Calculated properties

At the r²SCAN level, Ba2MgIn3Al4 in P-4m2 shows a mean Bader charge (Ba) of 1.19 e, a mean Bader charge (Mg) of 1.36 e, a mean Bader charge (In) of -1.08 e and a mean Bader charge (Al) of -0.12 e.
At the r²SCAN level, Cs<sub>2</sub>F<sub>6</sub>Ir in #164 shows a mean Bader charge (Cs) of 0.94 e, a mean Bader charge (Ir) of 2.14 e and a mean Bader charge (F) of -0.67 e.
At the r²SCAN level, CsKIrF6 in P312 shows a mean Bader charge (Cs) of 0.95 e, a mean Bader charge (K) of 0.91 e, a mean Bader charge (Ir) of 2.16 e and a mean Bader charge (F) of -0.67 e.
According to r2SCAN+rVV10, Rb2TeBr4F2 in C2/m has a mean Bader charge (Rb) of 0.87 e, a mean Bader charge (Te) of 1.94 e, a mean Bader charge (Br) of -0.54 e and a mean Bader charge (F) of -0.76 e.
According to r²SCAN, SbSnV in #70 has a mean Bader charge (V) of 0.71 e, a mean Bader charge (Sn) of -0.24 e and a mean Bader charge (Sb) of -0.47 e.
According to r²SCAN, AuCoSc<sub>2</sub> in #123 has a mean Bader charge (Sc) of 1.53 e, a mean Bader charge (Co) of -1.49 e and a mean Bader charge (Au) of -1.56 e.
At the r²SCAN level, KNa<sub>3</sub>O<sub>5</sub>Ru in #12 shows a mean Bader charge (K) of 0.84 e, a mean Bader charge (Na) of 0.87 e, a mean Bader charge (Ru) of 2.14 e and a mean Bader charge (O) of -1.12 e.
At the r²SCAN level, KO<sub>4</sub>PZn in #33 shows a mean Bader charge (K) of 0.89 e, a mean Bader charge (Zn) of 1.39 e, a mean Bader charge (P) of 3.88 e and a mean Bader charge (O) of -1.54 e.
At the r²SCAN level, Ag<sub>2</sub>Ca<sub>5</sub> in #15 shows a mean Bader charge (Ca) of 1.14 e and a mean Bader charge (Ag) of -2.85 e.
At the r²SCAN level, CdNa<sub>2</sub>O<sub>6</sub>Os in #14 shows a mean Bader charge (Na) of 0.89 e, a mean Bader charge (Cd) of 1.41 e, a mean Bader charge (Os) of 2.99 e and a mean Bader charge (O) of -1.03 e.
At the r²SCAN level, Ag<sub>5</sub>Al<sub>4</sub>Ba<sub>2</sub>Ge in #38 shows a mean Bader charge (Ba) of 1.26 e, a mean Bader charge (Ag) of -1.12 e, a mean Bader charge (Al) of 1.06 e and a mean Bader charge (Ge) of -1.18 e.
According to r2SCAN+rVV10, Bi<sub>4</sub>CaY<sub>3</sub> in #13 has a mean Bader charge (Ca) of 1.39 e, a mean Bader charge (Y) of 1.70 e and a mean Bader charge (Bi) of -1.62 e.
According to r²SCAN, F<sub>6</sub>KNaPb in #163 has a mean Bader charge (K) of 0.92 e, a mean Bader charge (Na) of 0.91 e, a mean Bader charge (Pb) of 2.49 e and a mean Bader charge (F) of -0.72 e.
At the r²SCAN level, C14 Laves phase Fe<sub>2</sub>Nb in #194 shows a mean Bader charge (Nb) of 0.83 e and a mean Bader charge (Fe) of -0.42 e.
At the r2SCAN+rVV10 level, AlH<sub>5</sub>C<sub>6</sub>OCl<sub>2</sub> in #2 shows a mean Bader charge (Al) of 2.51 e, a mean Bader charge (H) of 0.06 e, a mean Bader charge (C) of 0.05 e, a mean Bader charge (O) of -1.50 e and a mean Bader charge (Cl) of -0.82 e.
At the r²SCAN level, B<sub>3</sub>CoCr<sub>3</sub> in #63 shows a mean Bader charge (Cr) of 0.89 e, a mean Bader charge (Co) of -0.38 e and a mean Bader charge (B) of -0.77 e.
At the r²SCAN level, B<sub>2</sub>Ir<sub>5</sub>Mg<sub>3</sub> in #127 shows a mean Bader charge (Mg) of 1.64 e, a mean Bader charge (Ir) of -1.07 e and a mean Bader charge (B) of 0.21 e.
At the r²SCAN level, AlLaSn in #109 shows a mean Bader charge (La) of 1.36 e, a mean Bader charge (Al) of 0.71 e and a mean Bader charge (Sn) of -2.07 e.
According to r2SCAN+rVV10, Tl2ThBr6 in P21/c has a mean Bader charge (Tl) of 0.71 e, a mean Bader charge (Th) of 2.44 e and a mean Bader charge (Br) of -0.64 e.
According to r2SCAN+rVV10, paraelectric ISSb has a mean Bader charge (Sb) of 1.21 e, a mean Bader charge (S) of -0.81 e and a mean Bader charge (I) of -0.40 e.
At the r²SCAN level, Nb4Fe2In5 in P2/m shows a mean Bader charge (Nb) of 0.71 e, a mean Bader charge (Fe) of -0.69 e and a mean Bader charge (In) of -0.29 e.
At the r²SCAN level, scheelite-type O<sub>4</sub>RbTc shows a mean Bader charge (Rb) of 0.91 e, a mean Bader charge (Tc) of 2.61 e and a mean Bader charge (O) of -0.88 e.
According to r²SCAN, F<sub>6</sub>InNa<sub>2</sub>Tl in #146 has a mean Bader charge (Na) of 0.91 e, a mean Bader charge (Tl) of 0.88 e, a mean Bader charge (In) of 2.17 e and a mean Bader charge (F) of -0.81 e.
At the r²SCAN level, HfPdZn<sub>2</sub> in #216 shows a mean Bader charge (Hf) of 1.57 e, a mean Bader charge (Pd) of -1.25 e and a mean Bader charge (Zn) of -0.16 e.